First-principles data

compound & space group & case & theory & unit-cell edge length a [Å] & unit-cell parameter c [Å] & ρ$_{calc}$ [g/cc] & average nearest-neighbor distance [Å] & shortest center-to-vertex distance in the S coordination polyhedron [Å] & distance from S to its farthest first-shell neighbor [Å] \\
\hline
Ca4Sb2S & I-42d & +0.5% biaxial strain in the (001) plane & HSE06 & 9.200 & 9.503 & 3.599 & 2.989 & 2.955 & 2.955 \\